DFT results

hydroxylated MgO(111), with 13.1 bridging OH per nm², C atom (in C5H7O2, which has no bond to the surface; bonded to H and 2 C) of reacted acetylacetone (enol) (split into C5H7O2 (with no bond to the surface) and H (on O)), coverage 1.09 per nm² by HSE06 ΔSCF on r²SCAN+rVV10 geometries (remark: other products may be lower) -> core-level C 1s binding energy (from the vacuum level of the adsorbate-free surface, calibrated to one measured line) 287.41 eV
hydroxylated m-ZrO2(-111) slab with 4.5 bridge-bonded OH per nm² of surface, C atom (bonded to H, 2 C and Pt, and to Zr of the surface) of intact adsorbed Pt(MeCp)Me3, 0.75 nm⁻² coverage by PBEsol ΔSCF on r²SCAN+rVV10 geometries (remark: its lab check passed, but had no case like this) -> core-level C 1s binding energy (from the vacuum level of the adsorbate-free surface, calibrated to one measured line) 289.27 eV
amorphous HfO2 with a surface OH density of 6.7 nm⁻², C atom (in a molecule with no bond to the surface; bonded to 3 H and C; one of 2 alike) of intact adsorbed 3-hexyne, 0.84 nm⁻² coverage by PBEsol ΔSCF on r²SCAN+rVV10 geometries (remark: its lab check passed, but had no case like this; one small patch, and a learned potential made the glass) -> core-level C 1s binding energy (from the vacuum level of the adsorbate-free surface, calibrated to one measured line) 289.41 eV
bare GaAs(110) surface, C atom (bonded to H and 2 C, and to Ga of the surface) of intact adsorbed MgCp2, 0.74 nm⁻² coverage by PBEsol ΔSCF on r²SCAN+rVV10 geometries (remark: its lab check passed, but had no case like this; partly dissociated, with a bond stretched by over 18%) -> core-level C 1s binding energy (from the vacuum level of the adsorbate-free surface, calibrated to one measured line) 289.06 eV
(0001)-oriented α-Al2O3 with its surface hydroxylated to 15.3 bridging OH per nm², C atom (bonded to 3 H and N; one of 2 alike) of intact adsorbed AlH3(NEtMe2), 0.73 nm⁻² coverage by HSE06 ΔSCF on r²SCAN+rVV10 geometries (remark: its lab check passed, but had no case like this) -> core-level C 1s binding energy (from the vacuum level of the adsorbate-free surface, calibrated to one measured line) 290.77 eV
bare TiN(100) surface, C atom (in CH3In; bonded to 3 H and In) of the adsorbed product of the step InMe2* → InMe* + Me* (earlier: InMe3 dissociates at its bond to Me), 0.86 nm⁻² coverage by PBEsol ΔSCF on r²SCAN+rVV10 geometries (remark: its lab check passed, but had no case like this; the program warned about the relaxation's electronic state; the product may have lower forms) -> core-level C 1s binding energy (from the Fermi level, calibrated to one measured line) 283.95 eV
α-cristobalite SiO2(101) with a surface OCH3 density of 4.9 nm⁻², surface C atom (bonded to 3 H, and to Cl of the adsorbate; 0.4 Å above the adsorbate-free surface's top heavy atom) beside reacted BCl3 (split into BCl2 (on O) and CH3Cl (with CH3 from the slab, with no bond to the surface)), 0.61 nm⁻² coverage by HSE06 ΔSCF on r²SCAN+rVV10 geometries (remark: its lab check passed, but had no case like this; other products may be lower) -> core-level C 1s binding energy (from the vacuum level of the adsorbate-free surface, calibrated to one measured line) 290.77 eV
Y2O3(111) (bixbyite, clean surface), C atom (bonded to H and 2 O, and to O of the surface) of intact adsorbed HCOOH, 0.52 nm⁻² coverage by PBEsol ΔSCF on r²SCAN+rVV10 geometries (remark: its lab check passed, but had no case like this; at best metastable, as a reacted form is lower) -> core-level C 1s binding energy (from the vacuum level of the adsorbate-free surface, calibrated to one measured line) 293.32 eV
clean W(110), C atom (bonded to 3 H and N; one of 6 alike) of intact adsorbed ZrCp(NMe2)3, 0.88 nm⁻² coverage by r²SCAN ΔSCF on r²SCAN+rVV10 geometries (remark: its lab check passed, but had no case like this; partly dissociated, with a bond stretched by over 18%) -> core-level C 1s binding energy (from the Fermi level, calibrated to one measured line) 285.57 eV
bare, unpassivated (101) surface of the anatase polymorph of TiO2, C atom (bonded to 2 H and 2 C; one of 2 alike) of intact adsorbed BuSH, 0.86 nm⁻² coverage by HSE06 ΔSCF on r²SCAN+rVV10 geometries (remark: its lab check passed, but had no case like this) -> core-level C 1s binding energy (from the vacuum level of the adsorbate-free surface, calibrated to one measured line) 290.28 eV
amorphous Ta2O5 with 4.7 OH per nm², C atom (in C9H21O3Ti; bonded to H, O and 2 C; one of 3 alike) of the adsorbed product of the step O-H* + Ti(OiPr)4 → O-Ti(OiPr)3* + iPrOH, coverage 0.79 per nm² by r²SCAN ΔSCF on r²SCAN+rVV10 geometries (remark: its lab check passed, but had no case like this; one small patch, and a learned potential made the glass; the surface is metastable, as it has a lower form; the product may have lower forms) -> core-level C 1s binding energy (from the vacuum level of the adsorbate-free surface, calibrated to one measured line) 291.00 eV
clean Cu(111), C atom (bonded to 3 H and C) of intact adsorbed AlH3(NEtMe2), 1.14 nm⁻² coverage by RPBE ΔSCF on r²SCAN+rVV10 geometries (remark: its lab check passed, but had no case like this; at best metastable, as a reacted form is lower; the hole is probably overscreened in this small cell; a charge-transfer final state, so the main line may lie higher) -> core-level C 1s binding energy (from the Fermi level, calibrated to one measured line) 285.99 eV
bare NiSi(010), in the setting Pnma, whose b is the shortest axis, C atom (bonded to 3 H and N; one of 3 alike) of intact adsorbed NMe3, coverage 0.89 per nm² by PBEsol ΔSCF on r²SCAN+rVV10 geometries (remark: its lab check passed, but had no case like this; the thin slab distorts; the surface is metastable, as it has a lower form) -> core-level C 1s binding energy (from the Fermi level, calibrated to one measured line) 286.19 eV
p(2×2) asymmetric-dimer reconstruction of clean Si(100), C atom (in C12H29N3Ta; bonded to N and 3 C) of reacted Ta(NtBu)(NEt2)3 (split into C12H29N3Ta (on Si) and C4H10N (on Si)), 0.42 nm⁻² coverage by r²SCAN ΔSCF on r²SCAN+rVV10 geometries (remark: its lab check passed, but had no case like this; other products may be lower) -> core-level C 1s binding energy (from the vacuum level of the adsorbate-free surface, calibrated to one measured line) 291.30 eV
bare Si0.5Ge0.5(100), with buckled dimers (p(2×2)), C atom (bonded to H and 2 C, and to Si of the surface) of intact adsorbed RuCp2, coverage 0.82 per nm² by PBEsol ΔSCF on r²SCAN+rVV10 geometries (remark: its lab check passed, but had no case like this; one random arrangement of the alloy; partly dissociated, with a bond stretched by over 18%) -> core-level C 1s binding energy (from the vacuum level of the adsorbate-free surface, calibrated to one measured line) 289.31 eV
clean Ta(110), C atom (in CO; bonded to O, and to 3 Ta of the surface) of reacted CO2 (split into CO (on Ta) and O (on Ta)), 0.81 nm⁻² coverage by r²SCAN ΔSCF on r²SCAN+rVV10 geometries (remark: other products may be lower) -> core-level C 1s binding energy (from the Fermi level, calibrated to one measured line) 283.84 eV